First-principles data

Task: estimate the optB88-vdW result for L12 ScAl3.
Answer: elastic stiffness coefficient c33 177 GPa, elastic stiffness coefficient c44 64.0 GPa and elastic stiffness coefficient c66 64.0 GPa